DFT results

With DFT-r2SCAN, we obtain for rutile magnesium fluoride (P42/mnm) (-0.8% uniaxial strain along [110]) a mean electron effective mass of 0.53 electron masses.
With r2SCAN+D3(BJ), we obtain for MgGeSi2O7 (C2) a mean electron effective mass of 0.44 electron masses.
With DFT-PBE, we obtain for PbSrGeO4 (P212121) (+1.5% biaxial strain in the (010) plane) (remark: doubtful) a mean electron effective mass of 0.91 electron masses.
With WC, we obtain for ZrHfSr2O6 (I4/m) a mean electron effective mass of 0.66 electron masses.
Calculations on ordered Mg0.5Zn0.5O (P-4m2) (-1.6% biaxial strain in the (110) plane) with DFT-PBE yield a mean electron effective mass of 0.27 electron masses.
With rev-vdW-DF2, we obtain for SnSiP2 (R3m) a mean electron effective mass of 0.31 electron masses.
Calculations on AlYN2 (P4/mmm) with PW91 yield a mean electron effective mass of 0.10 electron masses.
With DFT-PBE, we obtain for SnHfZn2N4 (Pc) (+0.75% uniaxial strain along [010]) a mean electron effective mass of 0.21 electron masses.
With PBE+D3(BJ), we obtain for ordered Ge1.5Si1.5N4 (Pm) (-1.2% biaxial strain in the (100) plane) a mean electron effective mass of 0.42 electron masses.
With vdW-DF-C09, we obtain for Sc3In2N5 (R-3m) (+1% uniaxial strain along [0001]) a mean electron effective mass of 0.36 electron masses.
Calculations on wurtzite SiGe (P63mc) (+3% biaxial strain in the (0001) plane) with DFT-r2SCAN (remark: doubtful: the gap is so narrow that the bands may be inverted) yield a mean electron effective mass of 0.13 electron masses.
Calculations on AlInO3 (R32) (+1% biaxial strain in the (0001) plane) with DFT-PBEsol yield a mean electron effective mass of 0.26 electron masses.